DFT results

| Formula | Case | Method | Remark | Isotropic hf interaction constant a of ⁶⁹Ga [MHz] | ⁶⁹Ga anisotropic hyperfine parameter b (A∥ = a + 2b) [MHz] |
|---|---|---|---|---|---|
| alpha-GaN | manganese–scandium defect pair (Mn_Ga–Sc_Ga), charge 0, spin 2, about Cs symmetry, nucleus: Ga with 4 N at 1.94 to 1.95 Å, 3.28 Å from the atom with the most spin, mean of 2 alike | DD-PBE0 on HSE06 geometries | the isotropic part lacks core polarization | 12.5 | 0.75 |